Computed values

Task: estimate the r2SCAN molecular dynamics result for the recoil ejection of HfF from the surface of initially bare amorphous HfO2, then modified (O replaced by 2 F: 7.5 per nm²) (kick along the outward normal to the group HfF as a whole, which has 1 Hf-O and 5 Hf-F bonds to the surface and whose Hf lies 2.21 Å below the highest atom, 1.19 nm² cell at 0 K, one trajectory after a recoil of 15.19 eV, the departing fragment being the kicked atoms with any ligands that hung on them, less any that have broken away) (remark: may be off, as the trajectory didn't conserve energy well; a learned potential made the glass).
Answer: spin moment integrated in the departing fragment's atomic spheres at 142.19 fs 0.00 μ_B, spin moment integrated in the departing fragment's atomic spheres at 166.19 fs 0.00 μ_B, spin moment integrated in the departing fragment's atomic spheres at 190.19 fs 0.00 μ_B, spin moment integrated in the departing fragment's atomic spheres at 214.19 fs 0.00 μ_B and spin moment integrated in the departing fragment's atomic spheres at 241.14 fs 0.00 μ_B